Computed values

Formula  System  Method  Sc partial atomic charge (IAO) [e]  Σq_IAO over the HPO4 ligand [e]  Mean IAO fragment charge per aquo ligand [e]  q_IAO(most positive H) [e]
aqueous [Sc(HPO4)(H2O)5]⁺ ion  pentagonal bipyramidal, singlet, ligand bound by 2 phosphoryl O, protonated at phosphoryl O; ligand, in any protonation state: phosphate  ωB97M-V/SMD//B3LYP-D4 with no outer waters  1.42  -1.37  0.19  0.445